| formula | method | result |
|---|---|---|
| surface of NC–Si–NH–Si(O)–H dimers strained by −1% | VASP (PBE, initial state) | N 1s shift -0.29 eV; Si 2p shift of the left atom 0.67 eV |
| O-bridged dimer H–Si(NH)–O–Si(O)–OH at an applied strain of +2% | r²SCAN ΔSCF with a full core hole | N 1s shift -1.50 eV; Si 2p shift of the right atom 2.24 eV |